Computed values

HSEsol gives orthorhombic Cd$_{2}$Zn$_{4}$(NH$_{2}$)$_{3}$F$_{9}$ (space group Pmn2$_{1}$, orthorhombic) a calculated E$_{g}$ of 4.6 eV.
r²SCAN predicts that cubic MnCoPtSn (space group F-43m, cubic) has an E$_{form}$ of -0.4 eV atom⁻¹.
HSE06 predicts that Ca2Zr3O8 (space group C2/m) has a calculated E$_{g}$ of 4.5 eV.
r²SCAN+rVV10 gives the tetragonal Cs$_{2}$KNa$_{4}$SbTe$_{2}$ (100) surface (space group I4/mmm, tetragonal) (atoms: as cut) an ionization potential (semilocal DFT) of 3.56 eV and an electron affinity (semilocal DFT) of 1.84 eV.
optB86b-vdW predicts that triclinic Na$_{6}$BiNb$_{5}$F$_{36}$ (space group P1, triclinic) has a net magnetization of 0.0 μ_B/atom.
r²SCAN predicts that the (010) surface of HfZrIr2 (space group Cmcm) has an E$_{vac}$ − E$_{F}$ of 3.9 eV.
r²SCAN gives trigonal Mn$_{3}$Co$_{12}$Ir$_{17}$B (space group P3m1, trigonal) a B$_{0}$ of 260 GPa.
r²SCAN gives orthorhombic Ba$_{2}$LuH$_{3}$O$_{2}$ (space group Cccm, orthorhombic) a density ρ of 6.07 g/cm3 and a cohesion energy of 4.54 eV atom⁻¹.
r²SCAN+rVV10 predicts that MgWN2 (space group P63/mmc) has an E$_{form}$ of -1.1 eV atom⁻¹.
r²SCAN predicts that the (141) surface of TiNb2B4 (space group Immm) has an E$_{vac}$ − E$_{F}$ of 3.8 eV.
r²SCAN predicts that Ba3SnS5 (space group P4/ncc) has a mean atomic volume of 29 Å³/atom.
RPBE predicts that the (001) surface of Ca2Y6Th2Sc2C15 (space group P2/m) has a N adsorption energy (RPBE) of -1.09 eV.
r²SCAN+rVV10 gives hexagonal Ge$_{2}$WN$_{4}$ (space group P6$_{3}$/mmc, hexagonal) a density ρ of 8.15 g/cm3, an energy relative to competing phases of -58 meV atom⁻¹ and a cohesion energy of 5.50 eV atom⁻¹.
r²SCAN+U predicts that triclinic BeV$_{2}$O$_{6}$ (space group P-1, triclinic) has a mean atomic volume of 16 Å³/atom.
r²SCAN gives the (001) surface of WMoO6 (space group P21) a surface energy of 0.4 J/m2.
an optimally tuned hybrid (PBE-based) predicts that orthorhombic TaO(PO$_{4}$) (space group Pnma, orthorhombic) has an optimally tuned short-range exact-exchange fraction of 25.8 % and a spatial spread of the Wannier orbital on which the hybrid functional is tuned of 1.11 Å².